DFT results

interstitial H at the coincidence interface of tetragonal MoSi2(110) with Ru(0001), 1 solute per 1.24 nm², 7:19 surface unit cell match, twist angle 4.2°, Ru strain 1.6% and 1.3% | RPBE (remark: not checked against measurements; an idealized interface, with no sites tried inside the Ru) | segregation energy from an interstitial site in bulk MoSi2 (negative if bound) (most stable site): -0.95 eV
B interstitial segregant at the (114)[11̄0] symmetrical tilt grain boundary in C11b-type MoSi₂, most stable interstitial site, solute coverage of 1 atom per 0.81 nm² | DFT-r2SCAN (remark: not checked against measurements) | segregation energy from an interstitial site in bulk MoSi2 (negative if bound): -1.75 eV
interstitial O at the coincidence interface of tetragonal MoSi2(110) with Ti-terminated TiN(111), one solute atom per 0.71 nm², matched at 4:9 surface cells, rotated by 0.1°, TiN strained by 0.9% and 0.6% | DFT-r2SCAN (remark: not checked against measurements; an idealized interface, with no sites tried inside the TiN) | segregation energy from an interstitial site in bulk MoSi2 (negative if bound) (most stable site): -3.95 eV
C_i at the tetragonal MoSi₂(110)/Ta-terminated WC-type TaN(0001) coincidence-lattice interface, interfacial solute density of one atom per 0.71 nm², 4:9 surface cells in coincidence at 0.1°, TaN side strained by 2.8% and 2.5% | RPBE (remark: not checked against measurements; an idealized interface, with no sites tried inside the TaN) | segregation energy from an interstitial site in bulk MoSi2 (negative if bound) (most stable site): -3.87 eV
interstitial C at the tetragonal MoSi₂(110)/Si-terminated 3C-SiC(111) coincidence interface, interfacial solute density of one atom per 0.71 nm², 4:9 surface cells in coincidence at 0.1°, SiC side strained by -2% and -2.3% | DFT-r2SCAN (remark: not checked against measurements; an idealized interface, with no sites tried inside the SiC) | segregation energy from an interstitial site in bulk MoSi2 (negative if bound) (most stable site): -4.80 eV